We ran HISS on a ruthenium atom occupying a zinc lattice site (Ru_Zn) in B4 ZnO (net spin 0 μB at charge +2 and 1 μB at charge +1, in a metastable form at charge +1) (remark: a lower electronic state was found; such values missed their lab check) and found that its lattice relaxation energy in charge state +2, starting from the relaxed structure of charge state +1 is 1.26 eV, its dimensionless Huang–Rhys coupling constant S for the defect relaxing in charge state +2 from its charge +1 geometry is 29, its effective harmonic phonon energy of the q = +2 potential energy curve in the +2/+1 configuration coordinate diagram is 41 meV, its lattice relaxation energy in charge state +1, starting from the relaxed structure of charge state +2 is 1.33 eV, its dimensionless Huang–Rhys coupling constant S for the defect relaxing in charge state +1 from its charge +2 geometry is 32 and its effective harmonic phonon energy of the q = +1 potential energy curve in the +2/+1 configuration coordinate diagram is 39 meV. We ran DD-r2SCAN on Ba on Hf's site next to a vacancy of O in monoclinic HfO2 (space group P21/c) (on the O site with 3 Hf neighbours at a mean 2.08 Å, net spin 0 μB at charge +2 and 1 μB at charge +1) (remark: one charge is never the lowest (negative U); such values missed their lab check) and found that its lattice relaxation energy in charge state +1, starting from the relaxed structure of charge state +2 is 4.55 eV. When a silver atom occupying a hafnium lattice site (Ag_Hf) in ordered Hf0.5Zr0.5O2 (space group Pc) (net spin 0 μB at charge -1 and 1 μB at charge -2) is calculated with HISS (remark: such values missed their lab check), the lattice relaxation energy in charge state -1, starting from the relaxed structure of charge state -2 is 1.16 eV, the dimensionless Huang–Rhys coupling constant S for the defect relaxing in charge state -1 from its charge -2 geometry is 23, the effective harmonic phonon energy of the q = -1 potential energy curve in the -1/-2 configuration coordinate diagram is 45 meV, the lattice relaxation energy in charge state -2, starting from the relaxed structure of charge state -1 is 1.31 eV, the dimensionless Huang–Rhys coupling constant S for the defect relaxing in charge state -2 from its charge -1 geometry is 27 and the effective harmonic phonon energy of the q = -2 potential energy curve in the -1/-2 configuration coordinate diagram is 43 meV. When the vacancy–carbon complex (Va_O–C_Al) in α-Al2O3 (net spin 0 μB at charge +1 and 1 μB at charge 0, in a metastable form at charge 0) is calculated with HSE06 hybrid DFT (remark: one charge is never the lowest (negative U); such values missed their lab check), the lattice relaxation energy in charge state +1, starting from the relaxed structure of charge state 0 is 1.66 eV, the dimensionless Huang–Rhys coupling constant S for the defect relaxing in charge state +1 from its charge 0 geometry is 20, the effective harmonic phonon energy of the q = +1 potential energy curve in the +1/0 configuration coordinate diagram is 76 meV, the lattice relaxation energy in charge state 0, starting from the relaxed structure of charge state +1 is 1.57 eV, the dimensionless Huang–Rhys coupling constant S for the defect relaxing in charge state 0 from its charge +1 geometry is 21 and the effective harmonic phonon energy of the q = 0 potential energy curve in the +1/0 configuration coordinate diagram is 66 meV. We ran r2SCAN meta-GGA on the vacancy–sulfur complex (Va_Ga–S_O) in β-Ga2O3 (on the Ga site with 4 O neighbours at a mean 1.84 Å and the O site with 3 Ga neighbours at a mean 1.87 Å, net spin 1 μB at charge +2 and 0 μB at charge +1, in a metastable form at charge +1) (remark: it has rearranged away from the named sites; one charge is never the lowest (negative U); the same atoms are lower as another defect; from an extrapolated curve; such values missed their lab check) and found that its lattice relaxation energy in charge state +1, starting from the relaxed structure of charge state +2 is 1.29 eV and its dimensionless Huang–Rhys coupling constant S for the defect relaxing in charge state +1 from its charge +2 geometry is 40. When a platinum atom occupying a tin lattice site (Pt_Sn) in rutile SnO2 (net spin 1 μB at charge +1 and 0 μB at charge 0) is calculated with HISS (remark: such values missed their lab check), the lattice relaxation energy in charge state +1, starting from the relaxed structure of charge state 0 is 0.77 eV, the dimensionless Huang–Rhys coupling constant S for the defect relaxing in charge state +1 from its charge 0 geometry is 13, the effective harmonic phonon energy of the q = +1 potential energy curve in the +1/0 configuration coordinate diagram is 52 meV, the lattice relaxation energy in charge state 0, starting from the relaxed structure of charge state +1 is 0.84 eV, the dimensionless Huang–Rhys coupling constant S for the defect relaxing in charge state 0 from its charge +1 geometry is 14 and the effective harmonic phonon energy of the q = 0 potential energy curve in the +1/0 configuration coordinate diagram is 56 meV. We ran HISS on Sb on Si's site in Si2N2O (space group Cmc21) (net spin 1 μB at charge -2 and 0 μB at charge -3, in a metastable form at charge -2) (remark: one charge is never the lowest (negative U); the same atoms are lower as another defect; such values missed their lab check) and found that its lattice relaxation energy in charge state -2, starting from the relaxed structure of charge state -3 is 1.37 eV, its dimensionless Huang–Rhys coupling constant S for the defect relaxing in charge state -2 from its charge -3 geometry is 34, its effective harmonic phonon energy of the q = -2 potential energy curve in the -2/-3 configuration coordinate diagram is 35 meV, its lattice relaxation energy in charge state -3, starting from the relaxed structure of charge state -2 is 1.40 eV, its dimensionless Huang–Rhys coupling constant S for the defect relaxing in charge state -3 from its charge -2 geometry is 40 and its effective harmonic phonon energy of the q = -3 potential energy curve in the -2/-3 configuration coordinate diagram is 31 meV. When O on C's site next to Sc on Si's site in 4H-SiC (space group P63mc) (on the hexagonal site of C and the quasi-cubic site of Si, net spin 0 μB at charge +1 and 1 μB at charge 0) is calculated with HISS (remark: from an extrapolated curve; such values missed their lab check), the lattice relaxation energy in charge state 0, starting from the relaxed structure of charge state +1 is 1.19 eV and the dimensionless Huang–Rhys coupling constant S for the defect relaxing in charge state 0 from its charge +1 geometry is 27. When a cadmium atom occupying a zirconium lattice site (Cd_Zr) in monoclinic ZrO2 (net spin 1 μB at charge -1 and 0 μB at charge -2) is calculated with DD-r2SCAN (remark: one charge is never the lowest (negative U); such values missed their lab check), the lattice relaxation energy in charge state -1, starting from the relaxed structure of charge state -2 is 1.05 eV, the dimensionless Huang–Rhys coupling constant S for the defect relaxing in charge state -1 from its charge -2 geometry is 26, the effective harmonic phonon energy of the q = -1 potential energy curve in the -1/-2 configuration coordinate diagram is 34 meV, the lattice relaxation energy in charge state -2, starting from the relaxed structure of charge state -1 is 1.35 eV, the dimensionless Huang–Rhys coupling constant S for the defect relaxing in charge state -2 from its charge -1 geometry is 33 and the effective harmonic phonon energy of the q = -2 potential energy curve in the -1/-2 configuration coordinate diagram is 37 meV. We ran HSE06 hybrid DFT on C on Si's site next to interstitial Cr in diamond cubic Si (space group Fd-3m) (net spin 5 μB at charge +1 and 4 μB at charge 0, in a metastable form at charge +1) (remark: the pair isn't bound at some charges; such values missed their lab check) and found that its lattice relaxation energy in charge state +1, starting from the relaxed structure of charge state 0 is 0.48 eV, its dimensionless Huang–Rhys coupling constant S for the defect relaxing in charge state +1 from its charge 0 geometry is 19, its effective harmonic phonon energy of the q = +1 potential energy curve in the +1/0 configuration coordinate diagram is 25 meV and its effective harmonic phonon energy of the q = 0 potential energy curve in the +1/0 configuration coordinate diagram is 19 meV. We ran r2SCAN meta-GGA on a vacant oxygen site (Va_O) in hexagonal GeO2 (net spin 0 μB at charge +2 and 1 μB at charge +1) (remark: one charge is never the lowest (negative U); from an extrapolated curve; such values missed their lab check) and found that its lattice relaxation energy in charge state +1, starting from the relaxed structure of charge state +2 is 3.64 eV. We ran HISS on the tin–fluorine complex (Sn_Si–F_O) in low quartz (SiO2) (net spin 0 μB at charge +1 and 1 μB at charge 0, in a metastable form at charge +1) (remark: it has rearranged away from the named sites; such values missed their lab check) and found that its lattice relaxation energy in charge state +1, starting from the relaxed structure of charge state 0 is 2.08 eV and its lattice relaxation energy in charge state 0, starting from the relaxed structure of charge state +1 is 2.34 eV. When the vacancy–hafnium complex (Va_O–Hf_In) in bixbyite In2O3 (on the In site with 6 O neighbours at a mean 2.19 Å, net spin 1 μB at charge +2 and 0 μB at charge +1) is calculated with HSE06 hybrid DFT (remark: the pair isn't bound at some charges; from an extrapolated curve; such values missed their lab check), the lattice relaxation energy in charge state +1, starting from the relaxed structure of charge state +2 is 0.57 eV and the dimensionless Huang–Rhys coupling constant S for the defect relaxing in charge state +1 from its charge +2 geometry is 25. We ran HISS on a vacant boron site (Va_B) in cubic BN (net spin 1 μB at charge -2 and 0 μB at charge -3) (remark: such values missed their lab check) and found that its lattice relaxation energy in charge state -2, starting from the relaxed structure of charge state -3 is 0.64 eV, its dimensionless Huang–Rhys coupling constant S for the defect relaxing in charge state -2 from its charge -3 geometry is 5.2, its effective harmonic phonon energy of the q = -2 potential energy curve in the -2/-3 configuration coordinate diagram is 116 meV, its lattice relaxation energy in charge state -3, starting from the relaxed structure of charge state -2 is 0.69 eV, its dimensionless Huang–Rhys coupling constant S for the defect relaxing in charge state -3 from its charge -2 geometry is 5.3 and its effective harmonic phonon energy of the q = -3 potential energy curve in the -2/-3 configuration coordinate diagram is 125 meV. We ran HSE06 hybrid DFT on Pd on C's site in C (space group Fd-3m) (net spin 3 μB at charge -1 and 2 μB at charge -2) (remark: such values missed their lab check) and found that its lattice relaxation energy in charge state -1, starting from the relaxed structure of charge state -2 is 0.20 eV, its dimensionless Huang–Rhys coupling constant S for the defect relaxing in charge state -1 from its charge -2 geometry is 6.2, its effective harmonic phonon energy of the q = -1 potential energy curve in the -1/-2 configuration coordinate diagram is 33 meV, its lattice relaxation energy in charge state -2, starting from the relaxed structure of charge state -1 is 0.18 eV, its dimensionless Huang–Rhys coupling constant S for the defect relaxing in charge state -2 from its charge -1 geometry is 5.4 and its effective harmonic phonon energy of the q = -2 potential energy curve in the -1/-2 configuration coordinate diagram is 32 meV. We ran r2SCAN meta-GGA on a tantalum interstitial defect (Ta_i) in β-Si3N4 (space group P63/m) (net spin 3 μB at charge +2 and 2 μB at charge +1) (remark: such values missed their lab check) and found that its lattice relaxation energy in charge state +2, starting from the relaxed structure of charge state +1 is 0.66 eV, its dimensionless Huang–Rhys coupling constant S for the defect relaxing in charge state +2 from its charge +1 geometry is 9.0, its effective harmonic phonon energy of the q = +2 potential energy curve in the +2/+1 configuration coordinate diagram is 60 meV, its lattice relaxation energy in charge state +1, starting from the relaxed structure of charge state +2 is 0.59 eV, its dimensionless Huang–Rhys coupling constant S for the defect relaxing in charge state +1 from its charge +2 geometry is 8.5 and its effective harmonic phonon energy of the q = +1 potential energy curve in the +2/+1 configuration coordinate diagram is 56 meV.